Computed values

| formula | system | method | remark | quadrupole coupling C_Q of ¹⁷O [MHz] |
|---|---|---|---|---|
| low-density a-InGaZnO4 model with ρ = 4.75 g·cm⁻³ | O atom (bonded to 1 Ga and 2 Zn at 1.80 to 2.10 Å), defect-free quenched configuration #2 | r2SCAN with semicore states | such values missed their lab check; a learned potential made the glass | 4.51 |